Calculated properties

r2SCAN+rVV10 with HSE06 band edges gives ScVO<sub>4</sub>(110) contacted by HfN(100) (remark: this method failed a lab check: a barrier's change between two metals on one substrate) an electron barrier of 0.36 eV and a hole barrier of 3.78 eV.
r2SCAN with HSE06 band edges gives the GaSb(110)/RhPb<sub>2</sub> interface (remark: this method failed its lab check) an electron barrier of 0.34 eV and a hole barrier of 0.19 eV.
r2SCAN+rVV10 with HSE06 band edges gives KCl(100) contacted by CuSe<sub>2</sub>(101) (remark: this method failed a lab check: a barrier's change between two metals on one substrate) an electron barrier of 4.23 eV and a hole barrier of 2.36 eV.
r2SCAN with hybrid band edges predicts that amorphous Hf0.9Al0.1O1.95 on Ge (remark: a learned potential made the glass; this method failed its lab check) has an electron barrier of 2.738 eV and a hole barrier of 2.711 eV.
r2SCAN with hybrid band edges predicts that the GaSb–a-Si<sub>0.9</sub>Mg<sub>0.1</sub>O<sub>1.9</sub> interface (remark: a learned potential made the glass; this method failed its lab check) has an electron barrier of 3.523 eV and a hole barrier of 4.829 eV.
r2SCAN with HSE06 band edges predicts that the Si(001)/BaSi<sub>6</sub> interface, with segregated Be (remark: this method failed its lab check) has an electron barrier of 0.52 eV and a hole barrier of 0.60 eV.
r2SCAN with HSE06 band edges predicts that TaSi2 on Si(001), with segregated Y (remark: this method failed its lab check) has an electron barrier of 0.47 eV and a hole barrier of 0.65 eV.
r2SCAN with HSE06 band edges predicts that the α-Ga<sub>2</sub>O<sub>3</sub>(0001)/Bi interface (remark: this method failed its lab check) has an electron barrier of 2.66 eV and a hole barrier of 1.96 eV.
r2SCAN+rVV10 with HSE06 band edges predicts that Ag(001) on MgGa2O4(001) (spinel structure) has an electron barrier of 0.93 eV.
r2SCAN+rVV10 with HSE06 band edges gives LuNiSb(110) contacted by Ni<sub>2</sub>Si(001) (remark: this method failed a lab check: a barrier's change between two metals on one substrate) an electron barrier of 0.33 eV and a hole barrier of 0.02 eV.
r2SCAN with hybrid band edges predicts that the 4H-SiC–a-Y<sub>0.6</sub>P<sub>0.4</sub>O<sub>1.9</sub> interface (remark: a learned potential made the glass; this method failed a lab check: barrier for electrons) has an electron barrier of 1.761 eV.
r2SCAN with HSE06 band edges predicts that the ZnSe(001)/NbPt<sub>2</sub> interface (remark: this method failed its lab check) has an electron barrier of 1.65 eV and a hole barrier of 0.64 eV.